compound & symmetry & method & result \\
\hline
PbN3Br & P2_1/m & SevenNet-l3i5 (machine-learned potential) & formation energy from the elements -0.05 eV atom⁻¹ \\
monoclinic SnGe$_{2}$Si$_{5}$ & Pm, monoclinic & HISS & calculated largest gap near E$_{F}$ 0.852 eV; calculated energy separation between the highest filled and lowest empty states 0.852 eV \\